Calculated properties

[TASK] trigonal Lu3YO6 (P3m1), using the La3YO6 cell parameters: theoretical smallest direct gap = 5.106 eV